Simulation summary

pyrite-type GeN2 (Pa-3), -3% uniaxial strain along [111]
functional: mBJ
energy at which optical absorption first reaches 10 per micrometre: 4.922 eV
R(589 nm): 16.77 %
n at 589 nm: 2.387
imaginary refractive index (589 nm): 0.000
n at 193 nm: 3.130
imaginary refractive index (193 nm): 0.479

trigonal K2O7PbSi2Sr (P3, No. 143)
functional: DFT (PBEsol)
heat of formation: -2.33 eV per atom

monoclinic C10H4Br4N2 (Cc, No. 9), external pressure of 4 GPa
functional: HSE06+D3(BJ)
remark: doubtful
m_h* (harmonic average over directions): 2.909 m₀

tetragonal Ag4MoTe4 (I-42m, No. 121)
functional: vdW-DF-C09
remark: doubtful: it includes the strain energy of another functional's geometry
heat of formation: 0.30 eV per atom

orthorhombic AlHf2Zn (Amm2, No. 38)
functional: DFT (PBEsol)
frequency of the lowest Γ-point optical mode (negative values denote imaginary frequencies): 103.9 cm⁻¹

orthorhombic AlGaK4Li2P4 (I222, No. 23), (001) biaxial strain, ε = +0.75%
functional: HSE06 hybrid DFT
a-axis lattice constant: 6.173 angstrom
unit-cell edge length b: 6.175 angstrom
unit-cell edge length c: 14.69 angstrom
volumetric mass density: 2.319 g/cm3
mean NN distance: 2.748 angstrom
shortest center-to-vertex distance in the Ga coordination polyhedron: 2.442 angstrom

tetragonal B2CaO4 (I4/m, No. 87)
functional: HSE06 hybrid DFT
volumetric mass density: 2.998 g/cm3
mean NN distance: 1.604 angstrom
a-axis lattice constant: 5.898 angstrom
unit-cell edge length c: 4.003 angstrom
average distance from the Ca site to its 4 nearest neighbors: 2.371 angstrom
experiment: B2CaO4 (II, Pccn): density 2.885 g/cm³ (high-pressure form made at 12-15 kbar)

YPt2Si (P63/mmc)
functional: r2SCAN meta-GGA
density of states within about 0.2 eV of the Fermi energy: 0.388 states/eV per atom

TaAl2O4 (Imma)
functional: DFT (PBEsol)
heat of formation: -2.34 eV per atom

monoclinic Al2InP3 (C2/m, No. 12), external pressure of 1.5 GPa
functional: GFN1-xTB (tight binding)
volume: 23.2 Å³/atom

PbGe3O8 (C2/m), -1.6% uniaxial strain along [010]
functional: SCAN
m_h* (harmonic average over directions): 1.457 m₀

tetragonal Cd3HgS3Se (P4/mmm, No. 123)
functional: r2SCAN meta-GGA
remark: doubtful: two programs disagree under PBEsol
imaginary refractive index (589 nm): 0.287